Simulation summary

According to rev-vdW-DF2, the reaction SiHCl3* → SiHCl2* + Cl* on Ni-terminated δ-Ni2Si(100) (axes b < a < c) precovered with 2.9 CH2CHCH2 per nm² (1.05 nm² cell) (remark: the barrier may be too high, as the path starts above the reactants' lowest state; the layer rearranges into a higher form than its reference, and a lower one may exist) has a length of the breaking Cl-Si bond in the transition state of 2.83 Å, a ν‡ (magnitude of the imaginary frequency, fixed slab) of 131 1/cm, a Bader charge on the adsorbate in the transition state (net) of -0.60 e and a zero-point energy correction to the forward activation energy of -0.03 eV.